Calculated properties

LaPd2In2 (P21/m) | DFT (r2SCAN) | phonon-limited resistivity at 300 K along the best direction in r2SCAN 36.31 μΩ cm
Sr2Ag5Cd5 (Pmmm) | DFT (r2SCAN) | phonon-limited resistivity at 300 K along the best direction in r2SCAN 9.31 μΩ cm
HoPt (Pnma) | DFT (r2SCAN) | phonon-limited resistivity at 300 K along the best direction in r2SCAN 16.00 μΩ cm
Ca2Pt2In (C2/c) | DFT (r2SCAN) | phonon-limited resistivity at 300 K along the best direction in r2SCAN 18.93 μΩ cm
Zr₄N₃ (No. 166) | DFT (r2SCAN) | phonon-limited resistivity at 300 K along the best direction in r2SCAN 48.56 μΩ cm | ratio of the highest to the lowest resistivity by direction in r2SCAN 1.52 | phonon-limited resistivity at 77 K by Ziman's formula in r2SCAN 6.07 μΩ cm | rise of the phonon-limited resistivity with temperature at 300 K in r2SCAN 0.422 % per K | Drude lifetime of the electrons at 300 K in r2SCAN 6.3 fs | plasma energy in r2SCAN 3.50 eV
Nd₅Mg (No. 155) | DFT (r2SCAN) | phonon-limited resistivity at 300 K along the best direction in r2SCAN 145.51 μΩ cm
Er₆BeS₅ (No. 12) | DFT (r2SCAN) | phonon-limited resistivity at 300 K along the best direction in r2SCAN 26.68 μΩ cm
SmRh₃C (No. 221) | DFT (r2SCAN) | phonon-limited resistivity at 300 K along the best direction in r2SCAN 22.01 μΩ cm
Pr₂Ir₃Al₉ (No. 63) | DFT (r2SCAN) | phonon-limited resistivity at 300 K along the best direction in r2SCAN 27.99 μΩ cm
LiMg₃Pb₂ (No. 224) | DFT (r2SCAN) | phonon-limited resistivity at 300 K along the best direction in r2SCAN 35.71 μΩ cm | ratio of the highest to the lowest resistivity by direction in r2SCAN 1.00 | phonon-limited resistivity at 77 K by Ziman's formula in r2SCAN 5.95 μΩ cm | rise of the phonon-limited resistivity with temperature at 300 K 0.363 % per K | Drude lifetime of the electrons at 300 K in r2SCAN 8.7 fs | plasma energy in r2SCAN 3.96 eV
Heusler ScPd₂Al (No. 225) | DFT (r2SCAN) | phonon-limited resistivity at 300 K along the best direction in r2SCAN 19.55 μΩ cm
Zr3Rh3Ga (Cmcm) | DFT (r2SCAN) | phonon-limited resistivity at 300 K along the best direction in r2SCAN 32.17 μΩ cm | ratio of the highest to the lowest resistivity by direction in r2SCAN 4.42 | phonon-limited resistivity at 77 K by Ziman's formula in r2SCAN 12.13 μΩ cm | rise of the phonon-limited resistivity with temperature at 300 K in r2SCAN 0.350 % per K | Drude lifetime of the electrons at 300 K in r2SCAN 6.5 fs | plasma energy in r2SCAN 3.42 eV
La5Pd2Al3 (Cmcm) | DFT (r2SCAN) | phonon-limited resistivity at 300 K along the best direction in r2SCAN 204.17 μΩ cm
Mo₄N₃ (No. 44) | DFT (r2SCAN) | phonon-limited resistivity at 300 K along the best direction in r2SCAN 39.05 μΩ cm | ratio of the highest to the lowest resistivity by direction in r2SCAN 2.12 | phonon-limited resistivity at 77 K by Ziman's formula in r2SCAN 5.48 μΩ cm | rise of the phonon-limited resistivity with temperature at 300 K in r2SCAN 0.411 % per K | Drude lifetime of the electrons at 300 K in r2SCAN 5.5 fs | plasma energy in r2SCAN 4.23 eV
K₂AgAu (No. 63) | DFT (r2SCAN) | phonon-limited resistivity at 300 K along the best direction in r2SCAN 16.13 μΩ cm
Hf₆ON₂ (No. 162) | DFT (r2SCAN) | phonon-limited resistivity at 300 K along the best direction in r2SCAN 29.24 μΩ cm | ratio of the highest to the lowest resistivity by direction in r2SCAN 2.01 | phonon-limited resistivity at 77 K by Ziman's formula in r2SCAN 5.90 μΩ cm | rise of the phonon-limited resistivity with temperature at 300 K in r2SCAN 0.395 % per K | Drude lifetime of the electrons at 300 K in r2SCAN 9.9 fs | plasma energy in r2SCAN 3.35 eV
CaLa₃Ir₈ (No. 160) | DFT (r2SCAN) | phonon-limited resistivity at 300 K along the best direction in r2SCAN 129.54 μΩ cm | ratio of the highest to the lowest resistivity by direction in r2SCAN 1.25 | phonon-limited resistivity at 77 K by Ziman's formula in r2SCAN 29.72 μΩ cm | rise of the phonon-limited resistivity with temperature at 300 K in r2SCAN 0.343 % per K | Drude lifetime of the electrons at 300 K in r2SCAN 5.1 fs | plasma energy in r2SCAN 2.63 eV
Zr₂TaC₂ (No. 12) | DFT (r2SCAN) | phonon-limited resistivity at 300 K along the best direction in r2SCAN 18.36 μΩ cm | ratio of the highest to the lowest resistivity by direction in r2SCAN 2.01 | phonon-limited resistivity at 77 K by Ziman's formula in r2SCAN 2.53 μΩ cm | rise of the phonon-limited resistivity with temperature at 300 K in r2SCAN 0.434 % per K | Drude lifetime of the electrons at 300 K in r2SCAN 24.8 fs | plasma energy in r2SCAN 2.82 eV
Sc3S4 (Cmmm) | DFT (r2SCAN) | phonon-limited resistivity at 300 K along the best direction in r2SCAN 22.59 μΩ cm
Heusler ScNi₂In | DFT (r2SCAN) | phonon-limited resistivity at 300 K along the best direction in r2SCAN 14.39 μΩ cm | product of density and phonon-limited resistivity at 300 K 110.0 μΩ cm g/cm³
La3Cu2Ge4 (C2/m) | DFT (r2SCAN) | phonon-limited resistivity at 300 K along the best direction in r2SCAN 47.57 μΩ cm
rock-salt yttrium monosulphide | DFT (r2SCAN) | phonon-limited resistivity at 300 K along the best direction in r2SCAN 24.09 μΩ cm | ratio of the highest to the lowest resistivity by direction in r2SCAN 1.00 | phonon-limited resistivity at 77 K by Ziman's formula in r2SCAN 4.33 μΩ cm | rise of the phonon-limited resistivity with temperature at 300 K in r2SCAN 0.355 % per K | Drude lifetime of the electrons at 300 K in r2SCAN 4.3 fs | plasma energy in r2SCAN 6.89 eV
Tb₃Ni₆Ga₂ (No. 229) | DFT (r2SCAN) | phonon-limited resistivity at 300 K along the best direction in r2SCAN 130.46 μΩ cm
SmZn₂ (No. 74) | DFT (r2SCAN) | phonon-limited resistivity at 300 K along the best direction in r2SCAN 50.08 μΩ cm
anti-CdI2-type Ti2O (P-3m1) | DFT (r2SCAN) | phonon-limited resistivity at 300 K along the best direction in r2SCAN 12.33 μΩ cm | ratio of the highest to the lowest resistivity by direction in r2SCAN 2.23 | phonon-limited resistivity at 77 K by Ziman's formula in r2SCAN 1.15 μΩ cm | rise of the phonon-limited resistivity with temperature at 300 K in r2SCAN 0.435 % per K | Drude lifetime of the electrons at 300 K in r2SCAN 17.4 fs | plasma energy in r2SCAN 3.80 eV
Sm₂PdP₂ (No. 194) | DFT (r2SCAN) | phonon-limited resistivity at 300 K along the best direction in r2SCAN 41.96 μΩ cm
YScNi (No. 11) | DFT (r2SCAN) | phonon-limited resistivity at 300 K along the best direction in r2SCAN 76.85 μΩ cm
Sc₈InS₄ (No. 87) | DFT (r2SCAN) | phonon-limited resistivity at 300 K along the best direction in r2SCAN 30.56 μΩ cm | ratio of the highest to the lowest resistivity by direction in r2SCAN 2.85 | phonon-limited resistivity at 77 K by Ziman's formula in r2SCAN 7.96 μΩ cm | rise of the phonon-limited resistivity with temperature at 300 K in r2SCAN 0.371 % per K | Drude lifetime of the electrons at 300 K in r2SCAN 22.8 fs | plasma energy in r2SCAN 2.00 eV
LaTc₂Si₂ (No. 74) | DFT (r2SCAN) | phonon-limited resistivity at 300 K along the best direction in r2SCAN 32.81 μΩ cm
Sc₅O₆ (No. 12) | DFT (r2SCAN) | phonon-limited resistivity at 300 K along the best direction in r2SCAN 15.64 μΩ cm | ratio of the highest to the lowest resistivity by direction in r2SCAN 2.23 | phonon-limited resistivity at 77 K by Ziman's formula 1.03 μΩ cm | rise of the phonon-limited resistivity with temperature at 300 K in r2SCAN 0.459 % per K | Drude lifetime of the electrons at 300 K in r2SCAN 10.6 fs | plasma energy in r2SCAN 4.64 eV
Nd5Bi4Te (I4/m) | DFT (r2SCAN) | phonon-limited resistivity at 300 K along the best direction in r2SCAN 28.75 μΩ cm
Zr₃GeO (No. 63) | DFT (r2SCAN) | phonon-limited resistivity at 300 K along the best direction in r2SCAN 29.34 μΩ cm